uncovered (111) face of palladium, surface Pd atom (bonded to 9 Pd, and to Si of the adsorbate; 0.1 Å above the adsorbate-free surface's top heavy atom; one of 3 alike) beside reacted SiCl4 (split into Cl3Si (on Pd) and Cl (on Pd)), adsorbate coverage of 0.95 per nm² by r2SCAN ΔSCF on r2SCAN+rVV10 geometries (remark: its lab check passed, but had no case like this; other products may be lower) → E_B(Pd 3d5/2) (E_F = 0, calibrated to one experimental line) 335.36 eV, Pd 3d5/2 core-level shift with respect to the substrate line 0.28 eV, initial-state component of the Pd 3d5/2 binding energy shift with respect to the substrate line -0.17 eV, core-hole screening contribution to the Pd 3d5/2 BE shift relative to the substrate signal 0.45 eV